First-principles data

In6Al2Sb3P3As2 (space group Cm) was studied in PET-OMAD-S+D3(BJ) (machine-learned potential), where its volume per atom equals 27.0 Å3/atom.
ordered Ta0.5Nb0.5WCo3Ni3 (space group Imm2, #44) was studied in PET-OMat-S (machine-learned potential), where its volume per atom equals 11.9 Å3/atom.
Ca3Au3PSb2 (space group P-62m, #189) was studied in r2SCAN, where its volume per atom equals 22.9 Å3/atom.
Within PBEsol, Sc4MnAl3 (space group P4/mmm, #123) is found to have a volume per atom of 18.0 Å3/atom.
Within vdW-DF-C09, SrLa2 (space group P-3m1, #164) is found to have a volume per atom of 38.6 Å3/atom.
Within r2SCAN, RbICl (space group P-1, #2) is found to have a volume per atom of 41.4 Å3/atom.
Within SOGGA, ordered Pb4SnSe3Te0.5S1.5 (space group Pm, #6) is found to have a volume per atom of 27.2 Å3/atom.
Within PBEsol, IrPtTe6 (space group R-3) is found to have a volume per atom of 24.7 Å3/atom.